crystal	symmetry	functional	K$_0$ [GPa]	observed
bcc strontium	-	DFT-PBEsol	13	Sr (Fm-3m): bulk modulus = 11.6 GPa (300 K)
monoclinic Ge$_4$Si$_2$Ta$_3$	C2, No. 5	MACE-MPA-0 (machine-learned potential)	202	-
Na3LiBr2Cl2	Cmm2	DFT-PBE	17	-
Mg6SeTe5	Cm	MACE-MPA-0+D3(BJ) (machine-learned potential)	42	-
rhombohedral ordered Ge$_{0.5}$Si$_{0.5}$CrTe$_3$	R3, No. 146	MACE-MPA-0+D3(BJ) (machine-learned potential)	29	-
monoclinic BiSb$_3$Te$_6$	Pm, No. 6	MACE-MPA-0+D3(BJ) (machine-learned potential)	38	Bi0.5Sb1.5Te3 (alloy, R-3m): bulk modulus = 43.7 GPa (initial sample before powdering, 4 mass% excess Te, ultrasonic)
cubic ordered GaSb$_{0.75}$P$_{0.25}$	P$\bar{4}$3m, No. 215	PET-MAD-S 1.6 (machine-learned potential)	54	-
orthorhombic Fe$_2$Mn	Fmmm, No. 69	MEAM (force field)	162	-
orthorhombic strontium plumbate	Imma, No. 74	SevenNet-0 (machine-learned potential)	102	-
cubic C$_3$NTi$_4$	Pm$\bar{3}$m, No. 221	r2SCAN+rVV10	278	-
monoclinic CN$_2$Ti$_3$	P2$_1$/m, No. 11	GFN1-xTB (tight binding)	244	-
tetragonal AlCdInTe$_4$	I$\bar{4}$, No. 82	DFT-PBE	23	-
orthorhombic Mo$_2$Ta$_2$W	Fmmm, No. 69	EAM (force field)	245	-
SnSi2Ge3	I-4m2	PET-OMat-S (machine-learned potential)	60	-
cubic FeMn$_3$	Pm$\bar{3}$m, No. 221	PET-OMat-S (machine-learned potential)	178	-
monoclinic ordered Li$_2$CdSi$_{0.5}$Ge$_{0.5}$O$_4$	C2, No. 5	MACE-MPA-0+D3(BJ) (machine-learned potential)	80	-
CuGaAsCl	Cc	PET-OMAD-S (machine-learned potential)	31	-
monoclinic GeN$_2$OTi	Cc, No. 9	DFT-PBEsol	82	-
triclinic ordered YTa$_{0.5}$Nb$_{0.5}$O$_4$	P$\bar{1}$, No. 2	MACE-MPA-0 (machine-learned potential)	174	-
monoclinic AlN$_4$Sc$_2$Y	P2/m, No. 10	MACE-MPA-0 (machine-learned potential)	193	-
hexagonal N$_2$WZr	P$\bar{6}$, No. 174	PET-MAD-S 1.6 (machine-learned potential)	282	-
luzonite Al$_{0.25}$Ga$_{0.75}$As	-	DFT-PBEsol	71	-
cubic B$_3$LiMg$_4$N$_6$	Im$\bar{3}$m, No. 229	DFT-PBEsol	108	-
trigonal BInP$_2$	P3m1, No. 156	MACE-MPA-0 (machine-learned potential)	70	-